Computed values

r2SCAN+rVV10 predicts that a free-standing (100) slab of polar orthorhombic (Pca21) HfO2 with 6 cation layers (polar axis c, with 2 × (O replaced by 2 F) on each face per 25 Å² cell) (remark: the same calculation in HSE06 missed its lab check; the k-mesh can miss a band edge) has an IP (bulk VBM, average of both sides) of 9.46 eV.
r2SCAN+rVV10 predicts that a free-standing (011) slab of polar orthorhombic (Pca21) ZrO2 with 8 cation layers (polar axis c, at -1.5% biaxial strain, bare, faces named by its polarization as cut) (remark: not checked against measurements; the film left that phase as it relaxed, and what it became depends on the search; the k-mesh can miss a band edge) has an ionisation potential at the positive polar surface of 6.08 eV, an IE of the P⁻ face of 6.08 eV, an electron affinity of the positive polar surface of 2.05 eV, an E_vac − E_CBM at the negative polar face of 2.05 eV and a computed band gap (counting any surface states) of 4.03 eV.